crystal & space group & case & functional & result \\
\hline
BaCu2Si & P63/mmc, hexagonal & (10-10) facet, slab thickness = 3.6 Å & hybrid DFT (HSE06) & computed bandgap 0.00 eV \\
YNi11Si & C2/m, monoclinic & neutral Y_Ni defect (next to 12 Ni, 1 Si and 1 Y), cell size N_atoms = 26 & DFT (r2SCAN) & density of states within about 0.4 eV of the Fermi energy 0.941 states/eV per atom; near-E_F spin polarization -40.66 %; max. atomic spin moment m_s 0.489 μB \\
NaAu3TiTe4 & P-43m, cubic & neutral Vac_Ti defect, cell size N_atoms = 36 & optB88-vdW & max. atomic spin moment m_s 0.000 μB \\
In3GaAl2As6 & Cm, monoclinic & - & DFT (r2SCAN) & unit-cell edge length a 13.80 Å; lattice parameter b 4.157 Å; c lattice constant 11.79 Å \\